## Fe6Co2PdNi3 (P2/m), Cu substituting for Co, 1 in 4
DFT-PBEsol results
length of lattice vector a: 5.041 angstrom
lattice parameter b: 3.540 angstrom
c: 7.961 angstrom
mean distance between the dopant and its 12 nearest neighbours: 2.539 angstrom
volumetric strain based on volume per atom: 0.311 %

## tetragonal MgTaPd₆ (No. 123)
DFT (r2SCAN) results
length of lattice vector a: 3.941 angstrom
c: 7.825 angstrom

## CuC4N2H4Cl2, Hg substituting for Cu in a sheet, 1 in 4
hybrid DFT (HSE06) results
length of lattice vector a: 3.867 angstrom
lattice parameter b: 7.106 angstrom
vertical height h between the lowest and highest atoms: 4.039 angstrom
mean distance between the dopant and its 2 nearest neighbours: 2.435 angstrom
areal strain based on area per atom: 4.192 %

## IrO2 (Pa-3)
DFT (r2SCAN) results
length of lattice vector a: 4.902 angstrom

## monoclinic iridium dinitride (IrN₂) (No. 14)
hybrid DFT (HSE06) results
length of lattice vector a: 4.817 angstrom
lattice parameter b: 4.886 angstrom
c: 4.858 angstrom
crystallographic density D_x: 13.45 g/cm³
mean nearest-neighbour distance: 1.620 angstrom
angle between the a and c axes of the conventional cell: 107.9 deg

## cubic NaCdP (No. 216)
DFT-PBEsol results
length of lattice vector a: 6.329 angstrom
crystallographic density D_x: 4.360 g/cm³
mean nearest-neighbour distance: 2.740 angstrom
average distance d_avg from P to the 8 nearest atoms: 2.740 angstrom

## tetragonal Sc₄RuIr₃ (No. 139), Hf atom occupying a Sc lattice site (Hf(Sc)), 1-in-16 replacement
DFT (r2SCAN) results
length of lattice vector a: 4.530 angstrom
c: 12.86 angstrom
mean distance between the dopant and its 8 nearest neighbours: 2.767 angstrom
volumetric strain based on volume per atom: 0.353 %

## trigonal AgAl (No. 156), Zn atom occupying an Al lattice site (Zn(Al)) (site 1 of 3), x_Zn = 16.7%
DFT (r2SCAN) results
length of lattice vector a: 2.915 angstrom
c: 13.34 angstrom
mean distance between the dopant and its 12 nearest neighbours: 2.827 angstrom
volumetric strain based on volume per atom: -0.927 %

## 211 MAX phase vanadium aluminium carbide, Cu atom occupying an Al lattice site (Cu(Al)), x_Cu = 12.5%
DFT (r2SCAN) results
length of lattice vector a: 2.880 angstrom
c: 13.13 angstrom
mean distance between the dopant and its 12 nearest neighbours: 2.800 angstrom
volumetric strain based on volume per atom: -0.294 %

## orthorhombic Cd₂STe (No. 31)
DFT (r2SCAN) results
length of lattice vector a: 4.398 angstrom
lattice parameter b: 8.832 angstrom
c: 6.157 angstrom

## hexagonal Ni₆AuIn₄Bi (No. 187), Cd atom occupying an In lattice site (Cd(In)) (site 2 of 3), 1-in-12 replacement
DFT (r2SCAN) results
length of lattice vector a: 5.221 angstrom
c: 8.685 angstrom
mean distance between the dopant and its 6 nearest neighbours: 2.639 angstrom
volumetric strain based on volume per atom: -0.066 %

## cubic La₃CrO (No. 221)
DFT (r2SCAN) results
length of lattice vector a: 5.066 angstrom
crystallographic density D_x: 6.190 g/cm³
mean nearest-neighbour distance: 2.743 angstrom
average distance d_avg from Cr to the 12 nearest atoms: 3.582 angstrom

## WPt2 (Immm), Al substituting for Pt, 1 in 18
DFT-PBEsol results
length of lattice vector a: 2.749 angstrom
lattice parameter b: 3.960 angstrom
c: 8.249 angstrom
mean distance between the dopant and its 12 nearest neighbours: 2.762 angstrom
volumetric strain based on volume per atom: 0.010 %

## tetragonal silver indium ditelluride (AgInTe₂) (No. 115)
DFT (r2SCAN) results
length of lattice vector a: 4.549 angstrom
c: 6.583 angstrom

## tetragonal In₄NPAs₂ (No. 111)
DFT (r2SCAN) results
length of lattice vector a: 5.770 angstrom
c: 5.783 angstrom

## hexagonal Sc₆ZnTe₂ (No. 189)
DFT (r2SCAN) results
length of lattice vector a: 7.764 angstrom
c: 3.844 angstrom